Relaxed structures from a DFT study of an adlayer of Cp on Al/Cu-terminated θ-CuAl2(101)

They can include metastable forms and reference structures, such as a clean host or a free molecule. Learned potentials proposed many of the starting structures, and made any amorphous part.

A slab (Al64C10Cu32H10), relaxed in rev-vdW-DF2 with the first 40 atoms held:
116
Lattice="14.366 0 0 -5.9777 13.0633 0 0 0 25" pbc="T T F"
Al 4.841 0.175 6
Al 9.481 1.808 6
Al -0.245 3.441 6
Al 4.395 5.074 6
Al 9.035 6.707 6
Al -0.691 8.339 6
Al 3.949 9.972 6
Al 8.589 11.605 6
Cu 0.677 1.055 6.348
Cu 5.317 2.688 6.348
Cu 9.958 4.321 6.348
Cu 0.232 5.954 6.348
Cu 4.872 7.587 6.348
Cu 9.512 9.22 6.348
Cu -0.214 10.852 6.348
Cu 4.426 12.485 6.348
Al 12.49 0.901 6.696
Al 2.764 2.534 6.696
Al 7.404 4.167 6.696
Al -2.322 5.8 6.696
Al 2.318 7.433 6.696
Al 6.958 9.066 6.696
Al -2.768 10.699 6.696
Al 1.872 12.332 6.696
Al 7.045 1.556 7.896
Al 11.685 3.189 7.896
Al 1.959 4.822 7.896
Al 6.599 6.455 7.896
Al -3.127 8.088 7.896
Al 1.513 9.721 7.896
Al 6.153 11.353 7.896
Al -3.573 12.986 7.896
Cu 4.492 1.402 8.244
Cu 9.132 3.035 8.244
Cu -0.594 4.668 8.244
Cu 4.046 6.301 8.244
Cu 8.686 7.934 8.244
Cu -1.04 9.567 8.244
Cu 3.6 11.2 8.244
Cu 8.24 12.833 8.244
Al 10.025 0.647 8.581
Al 0.326 2.269 8.602
Al 4.917 3.923 8.594
Al 9.61 5.543 8.593
Al -0.161 7.177 8.621
Al 4.519 8.818 8.577
Al 9.141 10.434 8.603
Al -0.573 12.08 8.582
Al 7.373 4.115 9.739
Al 2.305 7.431 9.697
Al -2.779 10.676 9.708
Al 12.466 0.828 9.755
Al 2.757 2.493 9.823
Al -2.336 5.73 9.819
Al 6.938 9.007 9.765
Al 1.857 12.299 9.759
Cu 3.635 0.108 10.116
Cu 8.257 1.731 10.146
Cu -1.455 3.337 10.131
Cu 7.83 6.623 10.135
Cu 2.755 9.925 10.115
Cu 7.377 11.513 10.143
Cu 3.171 5.025 10.255
Cu -1.904 8.272 10.252
Al -4.901 12.946 10.443
Al 5.698 1.547 10.531
Al 10.367 3.099 10.47
Al 5.277 6.447 10.518
Al 9.919 8.03 10.525
Al 0.189 9.753 10.487
Al 4.834 11.32 10.506
Al 0.616 4.779 10.561
Al 0.216 2.176 11.612
Al 4.925 3.885 11.639
Al 9.526 5.424 11.579
Al -0.133 7.171 11.614
Al 9.081 10.371 11.634
Al 9.933 0.554 11.665
Al 4.425 8.763 11.652
Al -0.682 12.044 11.659
Cu 7.409 0.367 12.039
Cu 12.059 1.91 12.027
Cu 7.022 5.256 12.022
Cu 1.909 8.602 11.965
Cu 6.544 10.137 12.039
Cu -3.221 11.778 11.954
Cu 2.349 3.571 12.126
Cu -2.724 6.813 12.117
Al 2.655 1.111 12.338
Al 7.431 2.868 12.341
Al 11.96 4.351 12.33
Al 2.415 6.261 12.309
Al 6.973 7.756 12.345
Al -2.668 9.47 12.331
Al 1.887 11.059 12.343
Al 6.508 12.614 12.36
C 2.253 4.297 14.346
C 2.304 5.747 14.395
C -2.804 7.409 14.361
C -3.002 8.835 14.412
H 1.345 3.71 14.481
C 3.582 3.829 14.483
H -0.947 6.187 14.535
H 10.771 6.676 14.506
C -1.408 7.172 14.482
H 3.88 2.785 14.553
C 4.451 4.945 14.605
C 3.685 6.112 14.575
C -0.742 8.414 14.582
H 0.333 8.568 14.646
H -3.955 9.324 14.616
C -1.705 9.44 14.551
H 5.533 4.899 14.703
H 1.461 6.372 14.694
H 4.057 7.131 14.671
H -1.516 10.505 14.674

A slab (Al64C15Cu32H15), relaxed in rev-vdW-DF2 with the first 40 atoms held:
126
Lattice="14.366 0 0 -5.9777 13.0633 0 0 0 25" pbc="T T F"
Al 4.841 0.175 6
Al 9.481 1.808 6
Al -0.245 3.441 6
Al 4.395 5.074 6
Al 9.035 6.707 6
Al -0.691 8.339 6
Al 3.949 9.972 6
Al 8.589 11.605 6
Cu 0.677 1.055 6.348
Cu 5.317 2.688 6.348
Cu 9.958 4.321 6.348
Cu 0.232 5.954 6.348
Cu 4.872 7.587 6.348
Cu 9.512 9.22 6.348
Cu -0.214 10.852 6.348
Cu 4.426 12.485 6.348
Al 12.49 0.901 6.696
Al 2.764 2.534 6.696
Al 7.404 4.167 6.696
Al -2.322 5.8 6.696
Al 2.318 7.433 6.696
Al 6.958 9.066 6.696
Al -2.768 10.699 6.696
Al 1.872 12.332 6.696
Al 7.045 1.556 7.896
Al 11.685 3.189 7.896
Al 1.959 4.822 7.896
Al 6.599 6.455 7.896
Al -3.127 8.088 7.896
Al 1.513 9.721 7.896
Al 6.153 11.353 7.896
Al -3.573 12.986 7.896
Cu 4.492 1.402 8.244
Cu 9.132 3.035 8.244
Cu -0.594 4.668 8.244
Cu 4.046 6.301 8.244
Cu 8.686 7.934 8.244
Cu -1.04 9.567 8.244
Cu 3.6 11.2 8.244
Cu 8.24 12.833 8.244
Al 9.996 0.659 8.591
Al 0.327 2.266 8.598
Al 4.921 3.913 8.61
Al 9.621 5.553 8.586
Al -0.171 7.179 8.614
Al 4.515 8.81 8.579
Al 9.135 10.436 8.597
Al -0.554 12.079 8.592
Al 12.461 0.835 9.736
Al 7.388 4.158 9.69
Al 2.302 7.414 9.691
Al -2.78 10.672 9.7
Al 2.752 2.479 9.818
Al -2.331 5.735 9.818
Al 6.939 9.023 9.762
Al 1.868 12.291 9.818
Cu 3.632 0.101 10.11
Cu -1.453 3.34 10.121
Cu 7.833 6.651 10.108
Cu 2.749 9.907 10.107
Cu 7.365 11.521 10.138
Cu 3.169 5.014 10.247
Cu -1.916 8.266 10.249
Cu 8.247 1.749 10.251
Al 0.19 9.694 10.447
Al -4.905 12.947 10.442
Al 10.367 3.123 10.476
Al 0.619 4.763 10.547
Al 5.268 6.487 10.487
Al 9.911 8.034 10.524
Al 4.812 11.324 10.526
Al 5.696 1.518 10.556
Al 9.993 0.585 11.637
Al 0.23 2.177 11.603
Al 4.937 3.904 11.613
Al 9.501 5.439 11.584
Al -0.152 7.133 11.613
Al 9.053 10.376 11.638
Al -0.696 11.984 11.604
Al 4.413 8.777 11.659
Cu 1.902 8.526 11.947
Cu -3.234 11.774 11.946
Cu 12.1 1.928 12.016
Cu 6.987 5.327 11.958
Cu 6.53 10.15 12.038
Cu 7.419 0.306 12.126
Cu 2.357 3.559 12.115
Cu -2.737 6.818 12.123
Al 2.663 1.103 12.344
Al 7.476 2.984 12.301
Al 11.967 4.367 12.319
Al 2.401 6.208 12.323
Al 6.965 7.777 12.349
Al -2.732 9.46 12.316
Al 1.768 10.921 12.325
Al 6.535 12.628 12.345
C 7.315 1.024 14.344
C 7.38 2.475 14.386
C 2.306 4.187 14.364
C 2.178 5.625 14.417
C -2.877 7.488 14.356
C -2.943 8.933 14.404
H 6.399 0.448 14.473
C 8.637 0.545 14.499
H 4.102 2.879 14.531
H 1.481 3.492 14.508
C 3.687 3.885 14.482
H 10.627 6.833 14.477
C -1.516 7.125 14.513
C 9.516 1.652 14.626
C 8.762 2.826 14.582
C 4.411 5.096 14.589
H -1.149 6.101 14.576
C 3.502 6.164 14.566
C -0.74 8.303 14.638
C -1.598 9.408 14.592
H -3.845 9.498 14.644
H 2.948 12.561 14.572
H 10.598 1.596 14.73
H 6.541 3.104 14.687
H 9.146 3.841 14.67
H 5.493 5.199 14.654
H 1.255 6.15 14.665
H 3.746 7.22 14.67
H 0.343 8.355 14.729
H -1.309 10.453 14.689

A slab (Al64C15Cu32H15), relaxed in rev-vdW-DF2 with the first 40 atoms held:
126
Lattice="14.366 0 0 -5.9777 13.0633 0 0 0 25" pbc="T T F"
Al 4.841 0.175 6
Al 9.481 1.808 6
Al -0.245 3.441 6
Al 4.395 5.074 6
Al 9.035 6.707 6
Al -0.691 8.339 6
Al 3.949 9.972 6
Al 8.589 11.605 6
Cu 0.677 1.055 6.348
Cu 5.317 2.688 6.348
Cu 9.958 4.321 6.348
Cu 0.232 5.954 6.348
Cu 4.872 7.587 6.348
Cu 9.512 9.22 6.348
Cu -0.214 10.852 6.348
Cu 4.426 12.485 6.348
Al 12.49 0.901 6.696
Al 2.764 2.534 6.696
Al 7.404 4.167 6.696
Al -2.322 5.8 6.696
Al 2.318 7.433 6.696
Al 6.958 9.066 6.696
Al -2.768 10.699 6.696
Al 1.872 12.332 6.696
Al 7.045 1.556 7.896
Al 11.685 3.189 7.896
Al 1.959 4.822 7.896
Al 6.599 6.455 7.896
Al -3.127 8.088 7.896
Al 1.513 9.721 7.896
Al 6.153 11.353 7.896
Al -3.573 12.986 7.896
Cu 4.492 1.402 8.244
Cu 9.132 3.035 8.244
Cu -0.594 4.668 8.244
Cu 4.046 6.301 8.244
Cu 8.686 7.934 8.244
Cu -1.04 9.567 8.244
Cu 3.6 11.2 8.244
Cu 8.24 12.833 8.244
Al 9.996 0.659 8.591
Al 0.327 2.266 8.598
Al 4.92 3.913 8.61
Al 9.62 5.553 8.586
Al -0.17 7.179 8.614
Al 4.516 8.81 8.579
Al 9.135 10.436 8.597
Al -0.555 12.08 8.592
Al 12.46 0.835 9.735
Al 7.386 4.157 9.692
Al 2.303 7.413 9.691
Al -2.78 10.672 9.7
Al 2.751 2.479 9.818
Al -2.332 5.735 9.816
Al 6.939 9.022 9.764
Al 1.869 12.29 9.816
Cu 3.631 0.101 10.109
Cu -1.453 3.34 10.121
Cu 7.832 6.65 10.111
Cu 2.749 9.906 10.106
Cu 7.363 11.521 10.139
Cu 3.169 5.014 10.248
Cu -1.916 8.268 10.247
Cu 8.247 1.75 10.253
Al 0.191 9.696 10.449
Al -4.905 12.946 10.441
Al 10.367 3.123 10.475
Al 0.619 4.761 10.546
Al 5.268 6.485 10.488
Al 9.909 8.034 10.524
Al 4.81 11.325 10.528
Al 5.695 1.52 10.554
Al 9.992 0.587 11.641
Al 0.23 2.175 11.601
Al 4.939 3.902 11.613
Al 9.502 5.439 11.58
Al -0.156 7.134 11.61
Al 9.052 10.377 11.638
Al -0.696 11.985 11.603
Al 4.412 8.776 11.66
Cu 1.901 8.526 11.946
Cu -3.234 11.775 11.945
Cu 12.101 1.929 12.015
Cu 6.987 5.322 11.963
Cu 6.529 10.149 12.039
Cu 7.418 0.305 12.122
Cu 2.357 3.557 12.117
Cu -2.738 6.82 12.122
Al 2.663 1.102 12.342
Al 7.481 2.981 12.31
Al 11.967 4.369 12.316
Al 2.387 6.205 12.322
Al -2.734 9.46 12.315
Al 1.777 10.922 12.328
Al 6.533 12.629 12.346
Al 6.959 7.774 12.352
C 7.382 0.946 14.351
C 7.29 2.39 14.396
C 2.256 4.203 14.359
C 2.167 5.645 14.413
C -2.88 7.497 14.355
C -2.932 8.943 14.403
H 6.536 0.276 14.502
C 8.753 0.61 14.483
H 4.011 2.846 14.549
H 1.409 3.531 14.491
C 3.626 3.863 14.494
H 10.618 6.85 14.475
C -1.523 7.122 14.512
H 3.173 12.661 14.542
C 9.508 1.802 14.593
C 8.628 2.891 14.56
C 4.383 5.054 14.614
H -1.165 6.095 14.577
C 3.505 6.145 14.584
C -0.736 8.293 14.638
C -1.583 9.405 14.591
H -3.829 9.516 14.647
H 10.591 1.863 14.672
H 6.383 2.935 14.66
H 8.899 3.942 14.659
H 5.466 5.126 14.693
H 1.258 6.192 14.664
H 3.777 7.195 14.686
H 0.347 8.336 14.73
H -1.284 10.448 14.686

A slab (Al64C15Cu32H15), relaxed in rev-vdW-DF2 with the first 40 atoms held:
126
Lattice="14.366 0 0 -5.9777 13.0633 0 0 0 25" pbc="T T F"
Al 4.841 0.175 6
Al 9.481 1.808 6
Al -0.245 3.441 6
Al 4.395 5.074 6
Al 9.035 6.707 6
Al -0.691 8.339 6
Al 3.949 9.972 6
Al 8.589 11.605 6
Cu 0.677 1.055 6.348
Cu 5.317 2.688 6.348
Cu 9.958 4.321 6.348
Cu 0.232 5.954 6.348
Cu 4.872 7.587 6.348
Cu 9.512 9.22 6.348
Cu -0.214 10.852 6.348
Cu 4.426 12.485 6.348
Al 12.49 0.901 6.696
Al 2.764 2.534 6.696
Al 7.404 4.167 6.696
Al -2.322 5.8 6.696
Al 2.318 7.433 6.696
Al 6.958 9.066 6.696
Al -2.768 10.699 6.696
Al 1.872 12.332 6.696
Al 7.045 1.556 7.896
Al 11.685 3.189 7.896
Al 1.959 4.822 7.896
Al 6.599 6.455 7.896
Al -3.127 8.088 7.896
Al 1.513 9.721 7.896
Al 6.153 11.353 7.896
Al -3.573 12.986 7.896
Cu 4.492 1.402 8.244
Cu 9.132 3.035 8.244
Cu -0.594 4.668 8.244
Cu 4.046 6.301 8.244
Cu 8.686 7.934 8.244
Cu -1.04 9.567 8.244
Cu 3.6 11.2 8.244
Cu 8.24 12.833 8.244
Al 10.054 0.633 8.598
Al 0.28 2.28 8.61
Al 4.979 3.921 8.585
Al 9.556 5.547 8.614
Al -0.124 7.177 8.579
Al 4.494 8.803 8.597
Al 9.17 10.447 8.591
Al -0.621 12.089 8.591
Al 2.746 2.525 9.691
Al -2.337 5.781 9.691
Al 6.944 9.039 9.7
Al 1.843 12.265 9.735
Al 12.478 0.846 9.819
Al 7.394 4.102 9.815
Al 2.299 7.389 9.763
Al -2.772 10.658 9.815
Cu 8.274 1.707 10.121
Cu 3.191 5.018 10.11
Cu -1.89 8.274 10.105
Cu 2.725 9.889 10.139
Cu 7.379 11.531 10.111
Cu -1.471 3.382 10.247
Cu 7.809 6.635 10.249
Cu 3.607 0.117 10.252
Al 9.918 8.064 10.448
Al 4.821 11.313 10.443
Al 5.728 1.49 10.475
Al 10.344 3.129 10.548
Al 0.627 4.853 10.489
Al 5.269 6.405 10.524
Al 0.172 9.692 10.528
Al -4.922 12.95 10.553
Al 9.957 0.543 11.604
Al 0.3 2.269 11.612
Al 4.862 3.806 11.578
Al 9.568 5.504 11.612
Al 4.416 8.744 11.638
Al 9.031 10.353 11.601
Al -0.625 12.017 11.641
Al -0.228 7.143 11.66
Cu -2.74 6.896 11.944
Cu 6.494 10.14 11.948
Cu 7.461 0.296 12.015
Cu 2.347 3.689 11.962
Cu 1.891 8.516 12.039
Cu 12.086 1.926 12.118
Cu 6.984 5.187 12.12
Cu -3.199 11.736 12.121
Al 2.841 1.348 12.309
Al 7.331 2.737 12.316
Al 12.107 4.574 12.318
Al 7.007 7.829 12.323
Al -2.861 9.291 12.326
Al 1.894 10.996 12.346
Al 6.41 12.533 12.344
Al 2.323 6.142 12.351
C -3.239 12.375 14.349
C 2.645 0.755 14.394
C 11.985 2.606 14.361
C 11.937 4.052 14.412
C 6.86 5.818 14.36
C 6.73 7.255 14.409
H 11.119 1.957 14.491
C 13.343 2.228 14.497
H 6.03 5.124 14.489
C 8.238 5.515 14.506
H -1.469 11.028 14.543
H -4.084 11.704 14.499
C -1.868 12.039 14.482
C 4.864 0.169 14.593
H 13.702 1.201 14.555
C 3.983 1.258 14.56
C -0.232 3.399 14.617
C -1.078 4.513 14.585
H 8.652 4.509 14.565
C 8.962 6.726 14.62
H 5.801 7.785 14.627
C 8.053 7.793 14.577
H 5.947 0.232 14.673
H 1.737 1.298 14.657
H 4.252 2.309 14.659
H 0.852 3.441 14.699
H 11.047 4.624 14.68
H -0.775 5.555 14.681
H 10.043 6.827 14.698
H 8.292 8.851 14.683

A slab (Al64C15Cu32H15), relaxed in rev-vdW-DF2 with the first 40 atoms held:
126
Lattice="14.366 0 0 -5.9777 13.0633 0 0 0 25" pbc="T T F"
Al 4.841 0.175 6
Al 9.481 1.808 6
Al -0.245 3.441 6
Al 4.395 5.074 6
Al 9.035 6.707 6
Al -0.691 8.339 6
Al 3.949 9.972 6
Al 8.589 11.605 6
Cu 0.677 1.055 6.348
Cu 5.317 2.688 6.348
Cu 9.958 4.321 6.348
Cu 0.232 5.954 6.348
Cu 4.872 7.587 6.348
Cu 9.512 9.22 6.348
Cu -0.214 10.852 6.348
Cu 4.426 12.485 6.348
Al 12.49 0.901 6.696
Al 2.764 2.534 6.696
Al 7.404 4.167 6.696
Al -2.322 5.8 6.696
Al 2.318 7.433 6.696
Al 6.958 9.066 6.696
Al -2.768 10.699 6.696
Al 1.872 12.332 6.696
Al 7.045 1.556 7.896
Al 11.685 3.189 7.896
Al 1.959 4.822 7.896
Al 6.599 6.455 7.896
Al -3.127 8.088 7.896
Al 1.513 9.721 7.896
Al 6.153 11.353 7.896
Al -3.573 12.986 7.896
Cu 4.492 1.402 8.244
Cu 9.132 3.035 8.244
Cu -0.594 4.668 8.244
Cu 4.046 6.301 8.244
Cu 8.686 7.934 8.244
Cu -1.04 9.567 8.244
Cu 3.6 11.2 8.244
Cu 8.24 12.833 8.244
Al 10.066 0.654 8.586
Al 0.274 2.28 8.614
Al 4.96 3.911 8.579
Al 9.581 5.537 8.597
Al -0.109 7.181 8.592
Al 4.463 8.823 8.591
Al 9.161 10.431 8.598
Al -0.611 12.078 8.61
Al 2.746 2.515 9.691
Al -2.334 5.773 9.7
Al 6.928 9 9.736
Al 1.855 12.323 9.691
Al 12.48 0.837 9.818
Al 7.384 4.124 9.762
Al 2.314 7.392 9.819
Al -2.781 10.644 9.817
Cu 8.278 1.753 10.109
Cu 3.193 5.008 10.107
Cu 7.809 6.623 10.138
Cu -1.9 8.266 10.11
Cu 7.38 11.505 10.121
Cu 3.614 0.116 10.248
Cu -1.471 3.369 10.25
Cu 2.714 9.915 10.252
Al 0.636 4.796 10.448
Al 9.906 8.05 10.442
Al 5.713 1.589 10.486
Al 10.356 3.135 10.523
Al 5.257 6.426 10.526
Al 4.835 11.287 10.475
Al -4.914 12.929 10.547
Al 0.163 9.683 10.556
Al 9.946 0.539 11.581
Al 0.294 2.234 11.614
Al 9.497 5.479 11.635
Al -0.252 7.086 11.604
Al 4.46 8.75 11.638
Al 9.062 10.342 11.603
Al -0.597 12.07 11.613
Al 4.858 3.879 11.659
Cu 2.345 3.627 11.948
Cu -2.789 6.877 11.945
Cu 7.432 0.428 11.958
Cu 6.974 5.252 12.038
Cu 6.567 10.093 12.016
Cu 12.073 1.92 12.123
Cu 1.887 8.471 12.126
Cu -3.178 11.725 12.115
Al 2.855 1.313 12.327
Al 7.409 2.879 12.349
Al 12.074 4.561 12.318
Al 2.212 6.022 12.328
Al 6.979 7.73 12.345
Al -2.868 9.269 12.343
Al 1.937 11.147 12.302
Al 6.435 12.533 12.318
C 1.79 9.18 14.345
C 2.602 0.721 14.42
C 11.899 2.594 14.355
C 11.836 4.039 14.403
C 1.824 10.631 14.387
C -3.238 12.348 14.367
H 11.035 1.94 14.467
C 13.258 2.228 14.52
H 0.887 8.585 14.476
C 3.122 8.727 14.497
H -1.435 11.05 14.535
H -4.06 11.648 14.509
C -1.855 12.054 14.485
C 4.84 0.205 14.589
H 13.624 1.204 14.586
C 3.924 1.268 14.565
C -0.33 3.404 14.65
C -1.185 4.511 14.598
H 10.933 4.606 14.635
H 3.431 7.686 14.567
C 3.978 9.852 14.622
C 3.2 11.01 14.58
H 5.921 0.314 14.653
H 1.676 1.243 14.658
H 4.164 2.325 14.672
H 0.753 3.454 14.746
H -0.895 5.556 14.698
H 5.061 9.818 14.721
H 0.972 11.245 14.683
H 3.561 12.034 14.669

A slab (Al64C20Cu32H20), relaxed in rev-vdW-DF2 with the first 40 atoms held:
136
Lattice="14.366 0 0 -5.9777 13.0633 0 0 0 25" pbc="T T F"
Al 4.841 0.175 6
Al 9.481 1.808 6
Al -0.245 3.441 6
Al 4.395 5.074 6
Al 9.035 6.707 6
Al -0.691 8.339 6
Al 3.949 9.972 6
Al 8.589 11.605 6
Cu 0.677 1.055 6.348
Cu 5.317 2.688 6.348
Cu 9.958 4.321 6.348
Cu 0.232 5.954 6.348
Cu 4.872 7.587 6.348
Cu 9.512 9.22 6.348
Cu -0.214 10.852 6.348
Cu 4.426 12.485 6.348
Al 12.49 0.901 6.696
Al 2.764 2.534 6.696
Al 7.404 4.167 6.696
Al -2.322 5.8 6.696
Al 2.318 7.433 6.696
Al 6.958 9.066 6.696
Al -2.768 10.699 6.696
Al 1.872 12.332 6.696
Al 7.045 1.556 7.896
Al 11.685 3.189 7.896
Al 1.959 4.822 7.896
Al 6.599 6.455 7.896
Al -3.127 8.088 7.896
Al 1.513 9.721 7.896
Al 6.153 11.353 7.896
Al -3.573 12.986 7.896
Cu 4.492 1.402 8.244
Cu 9.132 3.035 8.244
Cu -0.594 4.668 8.244
Cu 4.046 6.301 8.244
Cu 8.686 7.934 8.244
Cu -1.04 9.567 8.244
Cu 3.6 11.2 8.244
Cu 8.24 12.833 8.244
Al 9.997 0.65 8.605
Al 0.337 2.279 8.589
Al 4.911 3.916 8.605
Al 9.618 5.545 8.589
Al -0.175 7.182 8.605
Al 4.531 8.811 8.589
Al 9.105 10.448 8.605
Al -0.554 12.076 8.589
Al 12.47 0.877 9.684
Al 7.384 4.143 9.684
Al 2.298 7.409 9.684
Al -2.788 10.675 9.684
Al 2.755 2.482 9.816
Al -2.33 5.749 9.816
Al 6.949 9.014 9.816
Al 1.864 12.28 9.816
Cu 3.634 0.103 10.099
Cu -1.452 3.369 10.1
Cu 7.828 6.635 10.099
Cu 2.742 9.901 10.1
Cu 8.243 1.744 10.245
Cu 3.157 5.01 10.245
Cu -1.929 8.276 10.245
Cu 7.351 11.542 10.245
Al 10.356 3.166 10.448
Al 5.27 6.432 10.448
Al 0.184 9.698 10.448
Al -4.902 12.964 10.448
Al 5.697 1.503 10.546
Al 0.61 4.77 10.545
Al 9.891 8.035 10.546
Al 4.804 11.301 10.545
Al 10 0.606 11.612
Al 0.206 2.189 11.599
Al 4.913 3.872 11.611
Al 9.486 5.454 11.6
Al -0.172 7.138 11.612
Al 4.4 8.72 11.598
Al 9.107 10.404 11.611
Al -0.686 11.986 11.6
Cu 12.062 1.991 11.94
Cu 6.975 5.258 11.938
Cu 1.891 8.522 11.94
Cu -3.197 11.79 11.938
Cu 7.424 0.299 12.12
Cu 2.338 3.565 12.119
Cu -2.748 6.831 12.12
Cu 6.532 10.096 12.119
Al 2.668 1.119 12.331
Al 7.448 2.938 12.314
Al 11.946 4.384 12.331
Al 2.364 6.202 12.317
Al 6.862 7.651 12.331
Al -2.724 9.47 12.314
Al 1.774 10.916 12.331
Al 6.558 12.734 12.316
C 7.305 0.984 14.365
C 7.275 2.431 14.41
C 2.245 4.211 14.365
C 2.155 5.653 14.41
C -2.866 7.512 14.365
C -2.9 8.959 14.41
C 6.437 10.743 14.365
C 6.349 12.186 14.409
H 6.428 0.348 14.485
C 8.656 0.589 14.516
H 1.396 3.54 14.494
C 3.612 3.871 14.513
H 10.626 6.874 14.486
C -1.513 7.122 14.515
H 5.587 10.074 14.493
C 7.804 10.401 14.512
C 9.461 1.749 14.638
H 3.998 2.854 14.571
C 8.631 2.873 14.594
C 4.369 5.062 14.63
H -1.165 6.091 14.577
C 3.492 6.153 14.587
C -0.712 8.285 14.637
C -1.545 9.406 14.593
H 8.187 9.383 14.571
C 8.562 11.591 14.63
H 3.023 12.62 14.578
C 7.687 12.683 14.587
H 13.939 0.669 14.68
H 10.545 1.778 14.725
H 6.392 3.014 14.672
H 8.947 3.912 14.682
H 5.452 5.135 14.709
H 1.246 6.2 14.659
H 3.764 7.203 14.68
H 0.373 8.317 14.723
H -3.785 9.54 14.672
H -1.233 10.446 14.682
H -4.721 11.662 14.71
H 5.441 12.734 14.659

A slab (Al64C20Cu32H20), relaxed in rev-vdW-DF2 with the first 40 atoms held:
136
Lattice="14.366 0 0 -5.9777 13.0633 0 0 0 25" pbc="T T F"
Al 4.841 0.175 6
Al 9.481 1.808 6
Al -0.245 3.441 6
Al 4.395 5.074 6
Al 9.035 6.707 6
Al -0.691 8.339 6
Al 3.949 9.972 6
Al 8.589 11.605 6
Cu 0.677 1.055 6.348
Cu 5.317 2.688 6.348
Cu 9.958 4.321 6.348
Cu 0.232 5.954 6.348
Cu 4.872 7.587 6.348
Cu 9.512 9.22 6.348
Cu -0.214 10.852 6.348
Cu 4.426 12.485 6.348
Al 12.49 0.901 6.696
Al 2.764 2.534 6.696
Al 7.404 4.167 6.696
Al -2.322 5.8 6.696
Al 2.318 7.433 6.696
Al 6.958 9.066 6.696
Al -2.768 10.699 6.696
Al 1.872 12.332 6.696
Al 7.045 1.556 7.896
Al 11.685 3.189 7.896
Al 1.959 4.822 7.896
Al 6.599 6.455 7.896
Al -3.127 8.088 7.896
Al 1.513 9.721 7.896
Al 6.153 11.353 7.896
Al -3.573 12.986 7.896
Cu 4.492 1.402 8.244
Cu 9.132 3.035 8.244
Cu -0.594 4.668 8.244
Cu 4.046 6.301 8.244
Cu 8.686 7.934 8.244
Cu -1.04 9.567 8.244
Cu 3.6 11.2 8.244
Cu 8.24 12.833 8.244
Al 10.064 0.646 8.589
Al 0.27 2.283 8.605
Al 4.976 3.912 8.588
Al 9.55 5.549 8.604
Al -0.108 7.177 8.589
Al 4.464 8.815 8.605
Al 9.17 10.444 8.588
Al -0.622 12.081 8.604
Al 2.743 2.51 9.684
Al -2.342 5.776 9.682
Al 6.937 9.042 9.685
Al 1.852 12.308 9.683
Al 12.481 0.849 9.817
Al 7.394 4.115 9.814
Al 2.309 7.381 9.817
Al -2.778 10.646 9.814
Cu 8.275 1.736 10.098
Cu 3.186 5.002 10.101
Cu -1.897 8.268 10.098
Cu 7.381 11.533 10.101
Cu 3.601 0.111 10.245
Cu -1.484 3.376 10.245
Cu 7.795 6.643 10.245
Cu 2.71 9.908 10.245
Al 5.717 1.533 10.446
Al 0.629 4.798 10.448
Al 9.911 8.065 10.447
Al 4.824 11.33 10.448
Al 10.336 3.135 10.546
Al 5.249 6.403 10.544
Al 0.164 9.667 10.546
Al -4.923 12.935 10.544
Al 9.931 0.555 11.601
Al 0.273 2.239 11.612
Al 4.846 3.82 11.596
Al 9.552 5.505 11.609
Al -0.241 7.087 11.6
Al 4.467 8.77 11.611
Al 9.04 10.352 11.596
Al -0.62 12.037 11.609
Cu 7.421 0.359 11.936
Cu 2.336 3.622 11.941
Cu -2.751 6.891 11.936
Cu 6.53 10.154 11.941
Cu 12.064 1.932 12.121
Cu 6.976 5.195 12.116
Cu 1.892 8.463 12.121
Cu -3.195 11.727 12.116
Al 2.808 1.302 12.319
Al 7.31 2.751 12.329
Al 12.087 4.572 12.312
Al 2.217 6.016 12.332
Al 7 7.833 12.32
Al -2.863 9.283 12.329
Al 1.914 11.103 12.312
Al 6.412 12.548 12.332
C 2.575 0.728 14.411
C 11.936 2.628 14.364
C 11.921 4.077 14.408
C 6.888 5.818 14.363
C 6.764 7.257 14.411
C 1.762 9.159 14.364
C 1.751 10.607 14.408
C -3.282 12.352 14.364
H 11.051 2.003 14.482
C 13.282 2.219 14.518
H 6.057 5.127 14.495
C 8.265 5.511 14.503
H 0.877 8.535 14.481
C 3.108 8.746 14.518
H -4.115 11.663 14.495
C -1.906 12.042 14.503
C 4.803 0.184 14.617
H 13.616 1.184 14.583
C 3.902 1.257 14.58
C -0.267 3.372 14.642
C -1.084 4.504 14.596
H 8.675 4.504 14.557
C 8.993 6.72 14.618
H 3.438 7.711 14.583
C 8.089 7.789 14.581
C 3.927 9.897 14.642
H -1.499 11.033 14.557
C 3.113 11.031 14.597
H 5.884 0.28 14.689
H 1.653 1.255 14.654
H 4.151 2.312 14.677
H 0.817 3.388 14.732
H 11.045 4.668 14.674
H -0.757 5.539 14.682
H 10.074 6.819 14.691
H 5.84 7.782 14.652
H 8.335 8.846 14.679
H 5.011 9.911 14.733
H 0.876 11.2 14.675
H 3.443 12.065 14.683
